- non-crystalline In–Ga–Zn oxide with [In]:[Ga]:[Zn] = 1:2:1, O atom (bonded to 1 Ga and 2 Zn; 3.53 Å from the defect) at an O vacancy (charge +2; the missing O was bonded to 1 In, 1 Ga and 1 Zn; nearest metals Ga at 1.9 Å, Zn at 2.1 Å, In at 3.0 Å, In at 3.1 Å and In at 3.4 Å): DFT (r2SCAN) (remark: not checked against measurements; a learned potential made the glass; the structure isn't a minimum in HSE06; includes a lasting rearrangement of the glass; without the cell's charged background, about 0.2 eV higher per unit of positive charge; with the core hole its sign may differ) O 1s XPS binding energy shift (initial-state approximation) referenced to the mean of all O sites in the defect-free film -0.20 eV, initial-state O 1s core-level binding energy shift relative to the same atom in the defect-free structure 0.17 eV
- a-In-Ga-O (cation ratio In:Ga = 2:1), O atom (bonded to 4 In; 3.65 Å from the defect) at an O vacancy (charge 0; the missing O was bonded to 2 In and 2 Ga; nearest metals Ga at 1.6 Å, In at 2.1 Å, Ga at 2.2 Å, In at 2.4 Å and Ga at 3.4 Å): DFT (r2SCAN) (remark: not checked against measurements; a learned potential made the glass; the structure isn't a minimum in HSE06; with the core hole its sign may differ) O 1s XPS binding energy shift (initial-state approximation) referenced to the mean of all O sites in the defect-free film 0.26 eV, initial-state O 1s core-level binding energy shift relative to the same atom in the defect-free structure -0.10 eV
- non-crystalline In–Ga–Zn oxide with [In]:[Ga]:[Zn] = 3:2:1, O atom (bonded to 3 In and 1 Zn; 3.24 Å from the defect) at an O vacancy holding one H (charge +1; as H on metal; the missing O was bonded to 1 In, 1 Ga and 1 Zn; nearest metals Ga at 1.8 Å, Zn at 1.9 Å, In at 2.3 Å, Ga at 3.2 Å and Ga at 3.5 Å): DFT (r2SCAN) (remark: not checked against measurements; a learned potential made the glass; without the cell's charged background, about 0.2 eV higher per unit of positive charge; with the core hole its sign may differ) O 1s XPS binding energy shift (initial-state approximation) referenced to the mean of all O sites in the defect-free film 0.41 eV, initial-state O 1s core-level binding energy shift relative to the same atom in the defect-free structure 0.03 eV
- a-In-Zn-O (cation ratio In:Zn = 1:3), O atom (bonded to 1 In and 3 Zn; 3.19 Å from the defect) at an O vacancy holding one H (charge +1; as H on metal; the missing O was bonded to 4 Zn; nearest metals Zn at 1.9 Å, Zn at 2.0 Å, Zn at 2.0 Å, Zn at 3.0 Å and Zn at 3.5 Å): DFT (r2SCAN) (remark: not checked against measurements; a learned potential made the glass; without the cell's charged background, about 0.2 eV higher per unit of positive charge; with the core hole its sign may differ) O 1s XPS binding energy shift (initial-state approximation) referenced to the mean of all O sites in the defect-free film 0.08 eV, initial-state O 1s core-level binding energy shift relative to the same atom in the defect-free structure 0.10 eV
- non-crystalline In–Ga–Zn oxide with [In]:[Ga]:[Zn] = 1:3:6, O atom (bonded to 1 In, 1 Ga and 1 Zn; 3.11 Å from the defect) at an O vacancy holding two H (charge 0; as two H on metals; the missing O was bonded to 4 Zn; nearest metals Zn at 1.8 Å, Zn at 2.1 Å, Zn at 2.4 Å, Zn at 2.8 Å and Ga at 3.4 Å): DFT (r2SCAN) (remark: not checked against measurements; a learned potential made the glass; with the core hole its sign may differ) O 1s XPS binding energy shift (initial-state approximation) referenced to the mean of all O sites in the defect-free film -0.36 eV, initial-state O 1s core-level binding energy shift relative to the same atom in the defect-free structure 0.01 eV
- amorphous Ga-Zn oxide (Ga:Zn = 1:1), O atom (bonded to 1 Ga and 2 Zn; 2.81 Å from the defect) at an O vacancy holding one H (charge -1; as H on metal; the missing O was bonded to 2 Ga and 1 Zn; nearest metals Ga at 1.9 Å, Zn at 2.1 Å, Ga at 2.6 Å, Zn at 3.0 Å and Zn at 3.1 Å): DFT (r2SCAN) (remark: not checked against measurements; a learned potential made the glass; metals trap two of the electrons; without the cell's charged background, about 0.2 eV higher per unit of positive charge; with the core hole its sign may differ) O 1s XPS binding energy shift (initial-state approximation) referenced to the mean of all O sites in the defect-free film -0.56 eV, initial-state O 1s core-level binding energy shift relative to the same atom in the defect-free structure -0.06 eV
- a-Ga-Zn-O (cation ratio Ga:Zn = 5:1), O atom (bonded to 3 Ga; 2.75 Å from the defect) at an O vacancy with one H 2.2 Å away (charge -1; as H on metal; the missing O was bonded to 2 Ga and 1 Zn; the metals nearest to the vacant site are Ga at 1.6 Å, Ga at 1.7 Å, Zn at 2.4 Å, Ga at 3.0 Å and Ga at 3.1 Å): DFT (r2SCAN) (remark: not checked against measurements; a learned potential made the glass; metals trap two of the electrons; without the cell's charged background, about 0.2 eV higher per unit of positive charge; with the core hole its sign may differ) O 1s XPS binding energy shift (initial-state approximation) referenced to the mean of all O sites in the defect-free film 0.49 eV, initial-state O 1s core-level binding energy shift relative to the same atom in the defect-free structure 0.26 eV
- non-crystalline In–Ga–Zn oxide with [In]:[Ga]:[Zn] = 1:1:4, O atom (bonded to 1 In, 1 Ga and 2 Zn; 2.51 Å from the defect) at an O vacancy (charge 0; the missing O was bonded to 2 Ga and 2 Zn; nearest metals Ga at 1.5 Å, Ga at 1.6 Å, Zn at 2.5 Å, Zn at 2.8 Å and Zn at 3.3 Å): DFT (r2SCAN) (remark: not checked against measurements; a learned potential made the glass; includes a lasting rearrangement of the glass; with the core hole its sign may differ) O 1s XPS binding energy shift (initial-state approximation) referenced to the mean of all O sites in the defect-free film 0.06 eV, initial-state O 1s core-level binding energy shift relative to the same atom in the defect-free structure 0.13 eV